Simulation summary

[DFT (r2SCAN)] MoHf3Sc2N6 (space group C2/m): net magnetic moment = 0.00 μB per atom
[DFT (r2SCAN)] SiC (space group P3m1): net magnetic moment = 0.00 μB per atom